zinc-blende Si0.5Ge0.5, silicon divacancy, an ordered alloy, net spin 1 μB at charge +1 and 0 μB at charge 0 by HSE06 (remark: the same atoms are lower as another defect; it has rearranged away from the named sites; the spin is unsure; may be a broken-symmetry spin state; such energies were too low in their lab check) => vertical optical emission energy, conduction band to defect, charge +1 before capture 0.88 eV, vertical photoionisation energy for hole release from charge state +1 0.21 eV